Computed values

Compound	Symmetry	Case	Method	Remark	Result
amorphous In2O3 (a-In2O3)	-	In atom (bonded to 5 O; to 6 O without the defect; 2.54 Å from the defect) at an O vacancy (charge +2; the missing O was bonded to 4 In; nearest metals In at 2.3 Å, In at 2.5 Å, In at 2.5 Å, In at 2.6 Å and In at 3.1 Å)	r2SCAN	such values missed their lab check, which had only other elements; a learned potential made the glass	quadrupole coupling C_Q of ¹¹⁵In 211 MHz; field-gradient asymmetry η 0.31
graphite(0001) slab	-	one impact of a neutral 36 eV Ar atom, target at 0 K, bombarded at normal incidence, line of incidence 0.70 and 0.72 Å from two C atoms in the top surface plane, depth zero at the highest host atom, negative on the vacuum side	r²SCAN molecular dynamics	one trajectory, not a mean	kinetic energy of the slab (at 225.5 fs) 10.10 eV
Mo3Al	Pm-3n	hydrogen interstitial migration, tunneling neglected	r²SCAN + harmonic transition-state theory	not checked against measurements	log10 of the diffusivity in m²/s (100 °C) -11.3; log10 of the diffusivity in m²/s (400 °C) -9.3; log10 of the diffusivity in m²/s (800 °C) -8.4; activation energy of diffusion (Arrhenius slope at 400 °C) 0.33 eV; log10 of the diffusion prefactor D0 in m²/s (400 °C) -6.8
cadmoselite (cadmium(II) selenide)	-	P(Cd) defect	r²SCAN+rVV10	-	Bader charge of the P atom (defect charge +3) 0.57 e; Bader charge of the P atom (defect charge +2) 0.50 e; Bader charge of the P atom (defect charge +1) 0.42 e; Bader charge of the P atom (defect charge 0) 0.32 e
1,2,4-triazole adsorbed on Ru(0001), with a quarter layer of O in hcp hollows (2×2)	-	not dissociated, surface concentration 0.99E14 cm-2	rev-vdW-DF2	-	shortest bond from adsorbate N to surface Ru 2.15 Å
amorphous In-Ga-Zn-O (In:Ga:Zn = 1:1:2)	-	In atom (neighbours O at 2.10, 2.16, 2.18, 2.19, 2.20 and 2.34 Å; nearest metal Zn at 3.11 Å; 3.91 Å from the defect) at interstitial H (charge 0; as H on metal; nearest metals Zn at 1.7 Å, In at 1.8 Å, Zn at 2.7 Å, Ga at 3.3 Å and In at 3.4 Å)	HSE06 on r²SCAN geometries	a learned potential made the glass; the structure isn't a minimum in HSE06; this form is never the stable one in HSE06	net s spin on the atom (in its PAW sphere) -0.006 electrons; net p spin on the atom (in its PAW sphere) -0.005 electrons; net d spin on the atom (in its PAW sphere) 0.003 electrons
one Ni atom on a free-standing trigonal-prismatic (1H) WSe2 monolayer lacking one Se atom in the upper face and the Se atom directly beneath it	-	landing site, 79 atoms in the sheet supercell	HSE06+rVV10 on r²SCAN+rVV10 geometries	-	highest filled level relative to the vacuum (on the atom's side) -5.48 eV; lowest empty level relative to the vacuum (on the atom's side) -3.76 eV
O-site N dopant in amorphous InGaZnO (In/Ga/Zn = 1/2/1)	-	on a host O site, original nearest neighbours Ga (1.84 Å), Ga (1.87 Å) and Zn (2.33 Å)	HSE06	a learned potential made the glass; not checked against measurements, and a related check on crystals missed; one site in one model	reaction energy of filling the O vacancy (negative if favourable) (from ½N2, charge 0 when empty and -1 when filled, Fermi level at the conduction band minimum) 0.39 eV; reaction energy of filling the O vacancy (negative if favourable) (from ½N2, charge +2 when empty and -1 when filled, Fermi level at the conduction band minimum) 0.26 eV
Ge dangling bond with three Ge back-bonds in the near-interface region of Ge(001) covered by GeO2	-	1.5 Å into the Ge from interface 2, total charge 0, reaction: Ge• + HF → Ge-F + H	r²SCAN + harmonic transition-state theory	one path at one site in one model; the released atom ends up bonded, not free; more than one step, with one saddle converged; the reactants have a lower arrangement; only H's modes are counted, with one too many at the saddle; no tunnelling; not checked against measurements	kinetic isotope effect on the forward rate, hydrogen over deuterium (at 125 °C) 2.2; kinetic isotope effect on the forward rate, hydrogen over deuterium (at 400 °C) 1.5
asymmetric 44.4° grain boundary (1 -11 5)/(-1 -1 1) (Σ21) in fluorite NiSi2	-	-	PBEsol + Landauer transport	the same calculation in r2SCAN missed its lab check on pure metals' clean boundaries; may not be converged	specific resistance 3.42 fΩ m²; mean electron reflection probability (incident from the (1 -11 5) grain) 65.6 %; mean electron reflection probability (incident from the (-1 -1 1) grain) 68.1 %; Landauer conductance per area 0.1953 ×10¹⁵ S/m²
a-Al2O3 (7.2 OH/nm²)	-	reaction [C5H5N]* + MoO2Cl2 → [C5H5N]·MoO2Cl2 at a full inhibitor layer of pyridine (bound by pyridine → pyridine*; 0.9 per nm²), 1.11 nm² supercell, gas pressure 10 Pa	transition-state theory on optB88-vdW//r²SCAN+rVV10	not checked against measurements; one patch of a glass that a learned potential made; the slab has a lower form; with estimated vibrations	log10 of the rate constant of the reaction from the adsorbed state in s⁻¹ (400 °C) 0.8
unsupported 8-cation-layer (101) slab cleaved from ferroelectric o-ZrO2 (Pca21)	-	c as the polar axis, negative surface decorated with H⁺ and positive surface with OH⁻, 1 of each per 1×2 cell of area 74 Å²	PBEsol on r²SCAN+rVV10 geometries	not checked against measurements; sensitive to the arrangement of H	vacuum level at the polarization's positive face minus that at its negative face -0.77 eV
isolated neutral Cl–Lu diatomic system	-	lowest-energy state found, zero impact parameter, as a function of c.m. collision energy	scalar-relativistic ωB97M-V	not checked against measurements	distance of closest approach (at 1000 eV) 0.581 Å; distance of closest approach (at 3000 eV) 0.4122 Å
diamond cubic elemental silicon	Fd-3m	Sb(Si)–Ge(Si), charge +1, atom: Ge with 3 Si at 2.38 Å and 1 Sb at 2.60 Å, part of the defect	PBEsol ΔSCF on r²SCAN geometries	such values missed their lab check; one k-point can split like atoms by about 0.3 eV	core-level Ge 2p binding-energy shift (relative to Ge on Si's site at charge 0) 0.54 eV
Σ21 (541)[-111] symmetric tilt grain boundary in CsCl-type RhAl	-	-	PBEsol + Landauer transport	the same calculation in r2SCAN missed its lab check on pure metals' clean boundaries	specific resistance 3.63 fΩ m²; mean electron reflection probability 60.8 %; Landauer conductance per area 0.1676 ×10¹⁵ S/m²
clean W(110) surface	-	reaction Ru(tmm)(CO)3 → Ru(tmm)(CO)2* + CO* (Ru(tmm)(CO)3 = tricarbonyl(trimethylenemethane)ruthenium) at a full inhibitor layer of butanethiol (bound by BuSH → C4H9* + S* + ½ H2; 2.7 per nm²), cell footprint 1.48 nm²	optB88-vdW//r²SCAN+rVV10	not checked against measurements; the inhibitors move aside, over an unknown barrier	transition-state energy (relative to the separated reactants) 0.06 eV; activation barrier (from the adsorbed state) 0.79 eV; shift of the transition-state energy by the inhibitor (inhibited less uninhibited surface, each at its best site) 4.61 eV; reaction energy (from the separated reactants to the adsorbed products) -0.99 eV
reaction HBr* → Br* + H* on Si/Ti-terminated C54-TiSi2(131) (axes a < b < c)	-	-	harmonic transition-state theory on rev-vdW-DF2	this method missed its lab check on barriers; the saddle is mainly another motion than the bond's breaking	log10 of the forward rate constant in s⁻¹ (200 °C) 12.9; log10 of the forward rate constant in s⁻¹ (300 °C) 12.9; log10 of the forward rate constant in s⁻¹ (400 °C) 12.9; log10 of the backward rate constant in s⁻¹ (300 °C, per site at unit coverages) -4.9; log10 of the reaction probability per collision from the gas (300 °C) -0.2
Ge cluster model GeH(GeH3)(OH)-GeH3 undergoing Ge-Ge oxidation by peroxyacetic acid in water	-	multistep oxidation in 1 M etchant with 3 extra explicit solvent waters	ωB97M-V/SMD//B3LYP-D4	this method missed its lab check; probably too high, as this functional overestimates saddles with a long O-O bond	electronic energy of the third transition state relative to the separated reactants (Ge-O forms, Ge-Ge breaks and O-O breaks) 50.2 kJ/mol
β-trisilicon tetranitride	-	V(Si) defect, spin-polarized, total moment 1 μB at charge state -1 and 0 μB at charge state -2	DD-r²SCAN	such barriers missed their lab check, and real ones can be far lower	Marcus capture barrier (hole capture at charge -2) 0.42 eV
ZnInGaO4	R3m	Sc on Ga's site, ordered model, neutral, 1e20 defects/cm³, averaged over directions	PBEsol (partly with r²SCAN force constants) + T-matrix and Boltzmann transport	the same calculation in r2SCAN missed its lab check; the real, disordered material conducts heat much less well	lattice thermal conductivity at 300 K (with only the defect's mass change) 23.0 W/(m K); lattice thermal conductivity at 300 K (with only the defect's force-constant change) 22.7 W/(m K)
gaseous CaF	-	name: calcium monofluoride	binary-encounter-Bethe (BEB) theory on Hartree-Fock orbitals with an ωB97M-V threshold	not checked against measurements	electron-impact ionization rate coefficient (Maxwellian electrons, kT = 2 eV) 2.8e-15 m³/s; electron-impact ionization rate coefficient (Maxwellian electrons, kT = 3 eV) 9.5e-15 m³/s; electron-impact ionization rate coefficient (Maxwellian electrons, kT = 5 eV) 2.8e-14 m³/s; electron-impact ionization rate coefficient (Maxwellian electrons, kT = 10 eV) 7.2e-14 m³/s
zinc-blende SiGe	-	H(i)–P(Ge), an ordered alloy, charge 0, atom: P with 3 Si at 2.31 Å, part of the defect	r2SCAN	-	Bader charge of P (ground state) -1.38 e
ligand exchange [PtCl2(OH)2(H2O)2] + Cl⁻ + H⁺ ⇌ [PtCl3(OH)(H2O)2] + H2O in water	-	-	ωB97M-V/SMD//B3LYP-D4 with 12 explicit outer waters	not checked against measurements, and ωB97M-V/SMD's mean absolute error on binding constants is 1.8 log units	log10 of the equilibrium constant at 25 °C 4.9; standard Gibbs energy of reaction at 25 °C -27.9 kJ/mol
gaseous In(EtCp)Me	-	name: (ethylcyclopentadienyl)(methyl)indium	ωB97M-V without VV10//ωB97X-D3(BJ)	not checked against measurements	mean static electronic polarizability 21.6 Å³
Li2Pd3B	P4332	r2SCAN-optimized geometry	LAK + Boltzmann transport with a constant mean free path	not checked against measurements	transverse orbital magnetoresistance Δρ/ρ (averaged over three axes, with field times mean free path at 100 T nm) 3.2 %; transverse orbital magnetoresistance Δρ/ρ (averaged over three axes, with field times mean free path at 1000 T nm) 110 %; longitudinal orbital magnetoresistance Δρ/ρ (averaged over three axes, with field times mean free path at 100 T nm) 1.2 %; longitudinal orbital magnetoresistance Δρ/ρ (averaged over three axes, with field times mean free path at 1000 T nm) 17 %
diffusion of the Al vacancy along the coincidence interface of Al3Sc(111) with Si-terminated 3C-SiC(111)	-	matched at 4:13 surface cells, rotated by 13.9°, SiC strained by 4.1% and 4.1%	RPBE	the same calculation in r2SCAN missed its lab check; an idealized interface	migration barrier (along [10-1]) 1.20 eV; migration barrier (along [-12-1]) 1.20 eV; migration barrier in the easiest direction minus the bulk's 0.29 eV; migration barrier in the easiest direction minus the bulk's, plus the segregation energy -0.28 eV
aqueous [RuF6]²⁻ ion	-	oct., spin mult. 3	B3LYP-D4/C-PCM with no outer waters	-	shortest bond length from Ru to F 1.903 Å; longest bond length from Ru to F 1.960 Å
wurtzite-type CoO(0001) surface with a bridging OH coverage of 5.7 nm⁻² (model of the native oxide of Co)	-	tetrakis(dimethylamido)hafnium adsorbed on a full inhibitor layer of acetic acid (bound by AcOH + OH* → C2H3O2* + H2O; 5.7 per nm²), less one molecule per cell,, 1.40 nm² supercell, gas pressure 10 Pa	transition-state theory on optB88-vdW//r²SCAN+rVV10	not checked against measurements; this method nearly closes the oxide's gap; with estimated vibrations	log10 of the equilibrium fractional coverage by the intact molecule, ignoring reactions (250 °C) -5.9
the gas-phase reaction ZrCl(OH)3 → Zr(OH)3 + Cl	-	-	r²SCAN-D4//PBE0-D3(BJ)	not checked against measurements	bond dissociation enthalpy at 298 K 498.6 kJ/mol
SiO2 (amorphous, dried, strained and exposed Si, free OH: 1.4/nm²)	-	surface Si atom (bonded to 3 O, and to 2 O of the adsorbate; 1.4 Å below the adsorbate-free surface's top heavy atom) beside reacted acetylacetone (enol) (split into C5H7O2 (on Si) and H (on O)), coverage = 0.69/nm2	PBEsol ΔSCF on r²SCAN+rVV10 geometries	its lab check passed, but had no case like this; one small patch, and a learned potential made the glass; the surface is metastable, as it has a lower form; other products may be lower	core-level Si 2p3/2 binding energy (from the vacuum level of the adsorbate-free surface, calibrated to one measured line) 109.08 eV; core-level Si 2p3/2 binding-energy shift (relative to the substrate's own line) 0.50 eV
gas-phase DEA channel InF2(NH2) + e⁻ → InF2⁻ + NH2	-	-	CCSD(T)//ωB97X-D3(BJ)	not checked against measurements	thermochemical threshold energy at 0 K -0.26 eV
amorphous indium-gallium oxide (3:1 In:Ga)	-	O atom (bonded to 3 In and 1 Ga; 3.91 Å from the defect) at an O vacancy (charge +2; the missing O was bonded to 4 In and 1 Ga; nearest metals Ga at 2.2 Å, In at 2.2 Å, In at 2.4 Å, In at 2.5 Å and In at 2.6 Å)	r2SCAN	such values missed their lab check; a learned potential made the glass; includes a lasting rearrangement of the glass; the sign means little, as η is near 1	quadrupole coupling C_Q of ¹⁷O 3.27 MHz; field-gradient asymmetry η 0.93